Sn$_3$NiRu$_2$Sc$_3$(10$\bar{1}$0) slab (space group P$\bar{6}$2m, no. 189), slab thickness = 6.4 Å by HSE06 => average DOS within approximately ±0.2 eV of the Fermi level 0.696 states/eV per atom
MoNbHf$_2$C$_4$(11$\bar{2}$0) slab (space group R3m, no. 160), slab thickness = 4.8 Å by PBEsol => average DOS within approximately ±0.2 eV of the Fermi level 0.514 states/eV per atom
Nb$_4$SiBi$_2$(101) slab (space group I4/mcm, no. 140), slab thickness = 11.1 Å by HSE12s => average DOS within approximately ±0.2 eV of the Fermi level 0.579 states/eV per atom
SnCo$_3$Ta$_2$(10$\bar{1}$0) slab (space group P6$_3$/mmc, no. 194), slab thickness = 12.9 Å by HSE06 => average DOS within approximately ±0.2 eV of the Fermi level 0.620 states/eV per atom
In$_2$Zr, (001) slab, thickness ~14 Å, Al replacing the outermost In atoms by PBEsol => average DOS within approximately ±0.2 eV of the Fermi level 0.410 states/eV per atom
ZrHfN$_2$ (space group P6$_3$/mmc, no. 194) by GAM => average DOS within approximately ±0.2 eV of the Fermi level 0.087 states/eV per atom
CoFe$_3$Ta$_2$, (10$\bar{1}$0) slab, slab thickness of about 12 Å, indexed in the ordered cell, Fe atoms nearest the surface replaced with Mn by HSE03 => average DOS within approximately ±0.2 eV of the Fermi level 0.634 states/eV per atom, spin polarisation near the Fermi level 9.60 %, largest atomic spin magnetic moment 3.898 μB
AlCu$_2$Pt (space group F$\bar{4}$3m, no. 216) by HSE12s => average DOS within approximately ±0.2 eV of the Fermi level 0.249 states/eV per atom, mean Fermi velocity ⟨v$_F$⟩ 12.90 10⁵ m/s
Co$_2$PrB$_2$ (space group I4/mmm, no. 139) by PBEsol+SOC => average DOS within approximately ±0.2 eV of the Fermi level 1.407 states/eV per atom, largest atomic spin magnetic moment 1.715 μB, maximum on-site orbital magnetic moment (absolute value) 1.194 μB
WV$_2$Si$_2$(100) slab (space group P4/mbm, no. 127), slab thickness = 9.7 Å by PBEsol => average DOS within approximately ±0.2 eV of the Fermi level 0.758 states/eV per atom
InZn$_2$Au$_2$(100) slab (space group I4/mmm, no. 139), slab thickness = 9.2 Å by BEEF-vdW => average DOS within approximately ±0.2 eV of the Fermi level 0.363 states/eV per atom
Sc2RhGeSi (space group C2/m) by PBEsol => average DOS within approximately ±0.2 eV of the Fermi level 0.554 states/eV per atom, Voigt–Reuss–Hill shear modulus 72.87 GPa, polycrystalline Young's modulus (Hill) 183.3 GPa, ν$_{VRH}$ 0.258, longitudinal sound velocity v$_l$ (polycrystalline) 6.237 km s⁻¹, aggregate shear-wave velocity V$_S$ 3.564 km s⁻¹
In$_3$CuAg$_4$ (space group P3m1, no. 156) by r²SCAN => average DOS within approximately ±0.2 eV of the Fermi level 0.308 states/eV per atom
Bi$_2$SnGa$_2$(101) slab (space group I4/mmm, no. 139), slab thickness = 11.2 Å by HISS (remark: doubtful) => average DOS within approximately ±0.2 eV of the Fermi level 0.394 states/eV per atom
WCoP$_2$ (space group P6$_3$/mmc, no. 194) by optB86b-vdW (remark: doubtful) => average DOS within approximately ±0.2 eV of the Fermi level 0.433 states/eV per atom
NiAg2Al4 (space group I4mm), (100) surface, 7.1 Å film by v2-sregTM (remark: doubtful: the cells may differ in a second way, such as a distortion that only some of them made, so their differences needn't come from the stated change) => average DOS within approximately ±0.2 eV of the Fermi level 0.367 states/eV per atom
AlCu$_2$Zr$_5$(100) slab (space group I4/mmm, no. 139), slab thickness = 10.7 Å by r2SCAN+D3(BJ)-ATM+SOC => average DOS within approximately ±0.2 eV of the Fermi level 0.993 states/eV per atom
ZrCuSn (space group Pnma), (010) surface, 6.5 Å film by LDA => average DOS within approximately ±0.2 eV of the Fermi level 0.782 states/eV per atom
Al$_4$Ir$_5$Mo(101) slab (space group P4/mmm, no. 123), slab thickness = 8.6 Å by HSE06 => average DOS within approximately ±0.2 eV of the Fermi level 0.317 states/eV per atom
NiFe$_2$As(110) slab (space group I$\bar{4}$, no. 82), slab thickness = 12.9 Å by HSE06 => average DOS within approximately ±0.2 eV of the Fermi level 0.255 states/eV per atom, spin polarisation near the Fermi level 6.40 %, largest atomic spin magnetic moment 3.241 μB
MnV$_3$(110) slab (space group Fm$\bar{3}$m, no. 225), slab thickness = 8.2 Å by LDA => average DOS within approximately ±0.2 eV of the Fermi level 1.151 states/eV per atom
Zr2Ge, (101) film, about 10 Å thick by LDA => average DOS within approximately ±0.2 eV of the Fermi level 0.817 states/eV per atom
BiPd$_4$Pt$_4$(100) slab (space group I4/mmm, no. 139), slab thickness = 8.5 Å by rev-vdW-DF2 => average DOS within approximately ±0.2 eV of the Fermi level 1.198 states/eV per atom
CuTa$_5$(110) slab (space group C2/m, no. 12), slab thickness = 9.6 Å by HSE12s => average DOS within approximately ±0.2 eV of the Fermi level 0.731 states/eV per atom
FeTaSi(100) slab (space group Pnma, no. 62), slab thickness = 6.1 Å by LDA (remark: doubtful: the result may owe much to the strain of another method's geometry) => average DOS within approximately ±0.2 eV of the Fermi level 1.102 states/eV per atom, spin polarisation near the Fermi level -18.14 %, largest atomic spin magnetic moment 2.071 μB
Ga$_2$CuPdCa(100) slab (space group I$\bar{4}$m2, no. 119), slab thickness = 6.4 Å by LDA (remark: doubtful) => average DOS within approximately ±0.2 eV of the Fermi level 0.520 states/eV per atom
Zn$_2$AuLa$_3$ (space group P4/mmm, no. 123) by HSE06 => average DOS within approximately ±0.2 eV of the Fermi level 0.677 states/eV per atom
Co3Zn2Ge2, (0001) film, about 13 Å thick (on the ordered crystal's own axes), with Cd for the outermost Zn by r²SCAN => average DOS within approximately ±0.2 eV of the Fermi level 0.623 states/eV per atom
Zn$_4$AgBa$_5$ (space group P4/mmm, no. 123) by r2SCAN+SOC => average DOS within approximately ±0.2 eV of the Fermi level 0.860 states/eV per atom
Hf3NbC2Si2 (space group P3m1), (11-20) surface, 4.8 Å film by PBEsol => average DOS within approximately ±0.2 eV of the Fermi level 0.725 states/eV per atom
Zr3O2 (space group R-3c), (10-11) surface, 11.5 Å film by PBEsol => average DOS within approximately ±0.2 eV of the Fermi level 0.543 states/eV per atom
Pd$_2$ZrSi$_2$(010) slab (space group Cmc2$_1$, no. 36), slab thickness = 11.2 Å by rev-vdW-DF2 => average DOS within approximately ±0.2 eV of the Fermi level 0.497 states/eV per atom